Task: estimate the r²SCAN result for an O atom (bonded to 3 In and 1 Zn; 3.49 Å from the defect) at an O vacancy holding two H (charge +2; as one H on metal and a hydroxyl; the missing O was bonded to 2 In and 2 Zn; nearest metals Zn at 1.9 Å, In at 2.2 Å, In at 2.2 Å, Zn at 2.6 Å and Zn at 3.5 Å) in amorphous oxide with a metal composition of In:Ga:Zn = 2:1:1 (remark: not checked against measurements; a learned potential made the glass; without the cell's charged background, about 0.2 eV higher per unit of positive charge; with the core hole its sign may differ).
Answer: initial-state O 1s core-level binding energy shift relative to the O average in the defect-free film 0.63 eV and O 1s binding energy shift without final-state effects, relative to the same atom in the absence of the defect 0.13 eV

Task: estimate the r²SCAN result for an O atom (bonded to 3 In; 2.84 Å from the defect) at interstitial H (charge -1; as H on metal; nearest metals In at 1.8 Å, In at 1.9 Å, In at 2.6 Å, Zn at 3.2 Å and In at 3.6 Å) in amorphous phase of InGaZnO<sub>4</sub> (270 K/ps quench) (remark: not checked against measurements; a learned potential made the glass; usually not the lowest form at this charge; without the cell's charged background, about 0.2 eV higher per unit of positive charge; with the core hole its sign may differ).
Answer: initial-state O 1s core-level binding energy shift relative to the O average in the defect-free film -0.56 eV and O 1s binding energy shift without final-state effects, relative to the same atom in the absence of the defect -0.29 eV

Task: estimate the r²SCAN result for an O atom (bonded to 2 In and 2 Zn; 3.79 Å from the defect) at interstitial H (charge +1; as a hydroxyl; nearest metals Ga at 2.3 Å, Zn at 2.4 Å, Ga at 2.5 Å, Ga at 2.9 Å and In at 3.3 Å) in amorphous oxide with a metal composition of In:Ga:Zn = 2:1:2 (remark: not checked against measurements; a learned potential made the glass; includes a lasting rearrangement of the glass; without the cell's charged background, about 0.2 eV higher per unit of positive charge; with the core hole its sign may differ).
Answer: initial-state O 1s core-level binding energy shift relative to the O average in the defect-free film 0.40 eV and O 1s binding energy shift without final-state effects, relative to the same atom in the absence of the defect 0.05 eV

Task: estimate the r²SCAN result for an O atom (bonded to 2 In, 1 Ga and 1 Zn; 2.83 Å from the defect) at interstitial H (charge -1; as a hydroxyl; nearest metals Ga at 2.4 Å, In at 2.4 Å, In at 2.7 Å, Ga at 2.9 Å and In at 2.9 Å) in amorphous In-Ga-Zn oxide (In:Ga:Zn = 5:1:3) (remark: not checked against measurements; a learned potential made the glass; the structure isn't a minimum in HSE06; metals trap two of the electrons, and in HSE06 such forms are almost never as stable as charge +1; includes a lasting rearrangement of the glass; without the cell's charged background, about 0.2 eV higher per unit of positive charge; with the core hole its sign may differ).
Answer: initial-state O 1s core-level binding energy shift relative to the O average in the defect-free film 0.16 eV and O 1s binding energy shift without final-state effects, relative to the same atom in the absence of the defect -0.02 eV

Q: What does r²SCAN give for an O atom (bonded to 3 Ga and 1 Zn; 2.96 Å from the defect) at interstitial H (charge +1; as a hydroxyl; nearest metals Ga at 2.4 Å, Ga at 2.5 Å, Zn at 2.8 Å, Zn at 2.9 Å and Zn at 3.3 Å) in amorphous Ga-Zn oxide (Ga:Zn = 2:1) (remark: not checked against measurements; a learned potential made the glass; includes a lasting rearrangement of the glass; without the cell's charged background, about 0.2 eV higher per unit of positive charge; with the core hole its sign may differ)?
A: The initial-state O 1s core-level binding energy shift relative to the O average in the defect-free film is -0.08 eV and the O 1s binding energy shift without final-state effects, relative to the same atom in the absence of the defect is 0.41 eV.

Task: estimate the r²SCAN result for an O atom (bonded to 1 In and 2 Ga; 3.03 Å from the defect) at an O vacancy holding one H (charge -1; as H on metal; the missing O was bonded to 2 Ga and 1 Zn; nearest metals Ga at 1.6 Å, Zn at 2.0 Å, In at 3.0 Å, Zn at 3.2 Å and Zn at 3.4 Å) in amorphous oxide with a metal composition of In:Ga:Zn = 1:1:2 (remark: not checked against measurements; a learned potential made the glass; it may ionize in a larger cell; metals trap two of the electrons, and in HSE06 such forms are almost never as stable as charge +1; includes a lasting rearrangement of the glass; without the cell's charged background, about 0.2 eV higher per unit of positive charge; with the core hole its sign may differ).
Answer: initial-state O 1s core-level binding energy shift relative to the O average in the defect-free film 0.10 eV and O 1s binding energy shift without final-state effects, relative to the same atom in the absence of the defect 0.18 eV

Q: What does r²SCAN give for an O atom (bonded to 3 In; 3.11 Å from the defect) at an O vacancy holding one H (charge -1; as H on metal; the missing O was bonded to 3 In; nearest metals In at 1.4 Å, In at 1.9 Å, In at 2.3 Å, In at 3.1 Å and In at 3.8 Å) in amorphous In2O3 (remark: not checked against measurements; a learned potential made the glass; metals trap two of the electrons, and in HSE06 such forms are almost never as stable as charge +1; without the cell's charged background, about 0.2 eV higher per unit of positive charge; with the core hole its sign may differ)?
A: The initial-state O 1s core-level binding energy shift relative to the O average in the defect-free film is -0.41 eV and the O 1s binding energy shift without final-state effects, relative to the same atom in the absence of the defect is -0.36 eV.

Task: estimate the r²SCAN result for an O atom (bonded to 2 In and 2 Zn; 2.70 Å from the defect) at an O vacancy holding one H (charge +1; as H on metal; the missing O was bonded to 4 In; nearest metals In at 1.9 Å, In at 2.2 Å, In at 2.5 Å, Zn at 2.9 Å and In at 2.9 Å) in amorphous oxide of In and Zn in the atomic ratio 1:2 (remark: not checked against measurements; a learned potential made the glass; without the cell's charged background, about 0.2 eV higher per unit of positive charge; with the core hole its sign may differ).
Answer: initial-state O 1s core-level binding energy shift relative to the O average in the defect-free film 0.35 eV and O 1s binding energy shift without final-state effects, relative to the same atom in the absence of the defect 0.22 eV

Task: estimate the r²SCAN result for an O atom (bonded to 3 In and 1 Zn; 2.41 Å from the defect) at an O vacancy (charge +2; the missing O was bonded to 2 In and 1 Zn; nearest metals Zn at 2.0 Å, In at 2.3 Å, In at 2.6 Å, Ga at 3.2 Å and Zn at 3.3 Å) in amorphous oxide with a metal composition of In:Ga:Zn = 3:1:2 (remark: not checked against measurements; a learned potential made the glass; without the cell's charged background, about 0.2 eV higher per unit of positive charge; with the core hole its sign may differ).
Answer: initial-state O 1s core-level binding energy shift relative to the O average in the defect-free film 0.40 eV and O 1s binding energy shift without final-state effects, relative to the same atom in the absence of the defect 0.79 eV

Task: estimate the r²SCAN result for an O atom (bonded to 2 Ga and 2 Zn; 2.80 Å from the defect) at an O vacancy (charge 0; the missing O was bonded to 2 Ga and 1 Zn; nearest metals Ga at 1.4 Å, Ga at 1.6 Å, Zn at 1.7 Å, Ga at 3.1 Å and Ga at 3.5 Å) in amorphous oxide with a metal composition of In:Ga:Zn = 1:1:4 (remark: not checked against measurements; a learned potential made the glass; with the core hole its sign may differ).
Answer: initial-state O 1s core-level binding energy shift relative to the O average in the defect-free film 0.42 eV and O 1s binding energy shift without final-state effects, relative to the same atom in the absence of the defect -0.03 eV

Q: What does r²SCAN give for an O atom (bonded to 1 In, 1 Ga and 1 Zn; 2.62 Å from the defect) at an O vacancy (charge +2; the missing O was bonded to 3 In; nearest metals In at 2.3 Å, In at 2.4 Å, In at 2.7 Å, Ga at 3.0 Å and Zn at 3.1 Å) in amorphous oxide with a metal composition of In:Ga:Zn = 4:2:3 (remark: not checked against measurements; a learned potential made the glass; includes a lasting rearrangement of the glass; without the cell's charged background, about 0.2 eV higher per unit of positive charge; with the core hole its sign may differ)?
A: The initial-state O 1s core-level binding energy shift relative to the O average in the defect-free film is 0.32 eV and the O 1s binding energy shift without final-state effects, relative to the same atom in the absence of the defect is 0.39 eV.

Task: estimate the r²SCAN result for an O atom (bonded to 1 Ga and 2 Zn; 2.52 Å from the defect) at interstitial H (charge -1; as H on metal; nearest metals Zn at 1.6 Å, Ga at 1.8 Å, Zn at 2.8 Å, Zn at 2.9 Å and Ga at 2.9 Å) in amorphous oxide with a metal composition of In:Ga:Zn = 1:3:2 (remark: not checked against measurements; a learned potential made the glass; usually not the lowest form at this charge; without the cell's charged background, about 0.2 eV higher per unit of positive charge; with the core hole its sign may differ).
Answer: initial-state O 1s core-level binding energy shift relative to the O average in the defect-free film -0.78 eV and O 1s binding energy shift without final-state effects, relative to the same atom in the absence of the defect -0.14 eV